Simulation summary

We ran r2SCAN shifted to the HSE06 gap on tetragonal rubidium hexafluorobismuthate (No. 132) and found that its refractive index n (λ → ∞) is 1.46, its ε_inf is 2.13, its real refractive index (589 nm) is 1.47, its Δn(λ → ∞) is 0.005, its birefringence at 589 nm is 0.005 and its Abbe value is 47.
We ran HSE06 on monoclinic Ag(O2)F2 (No. 12) and found that its theoretical minimum vertical gap between the valence and conduction bands is 2.37 eV.
When hexagonal YPt3Zn2 (No. 191) is calculated with r²SCAN, the modulus of rigidity is 78.1 GPa, the Young's modulus is 202 GPa, the Poisson's ratio σ is 0.30, the calculated density is 12.9 g/cc, the bulk modulus B is 165 GPa and the elastic anisotropy (universal index) is 0.14.
When monoclinic NH4Co(HCO2)Cl2 (No. 15) is calculated with r2SCAN+U+rVV10, the Néel temperature is 2.5 K, the mean-field estimate of the ordering temperature is 12 K, the Curie-Weiss temperature θ_CW is -17 K, the total magnon bandwidth W_mag is 2.0 meV, the maximum magnon velocity v_max is 0.94 km/s and the minimum magnon velocity v_min is 0.20 km/s.